Calculated properties

* SrAg₂Sn₂ (I4/mmm), neutral strontium monovacancy, Sr-rich growth conditions: r2SCAN meta-GGA formation energy 3.6 eV
* 1T-HfS2 (P-3m1), S vacancy, in the growth that favours it most: r²SCAN+rVV10 with HSE06 band edges (remark: further charges may be stable) formation energy with Fermi level in mid gap 1.36 eV
* stannite-type Cu₂ZnSnSe₄: r2SCAN meta-GGA theoretical band gap with spin-orbit coupling 0.00 eV; vs experiment: Cu2ZnSnSe4 (I-4): band gap 1.0 eV (direct)
* HfVO₄(001) surface (C2/m), O-terminated, with O and HfV beneath, from the bulk band edges: r²SCAN+U electron affinity 5.1 eV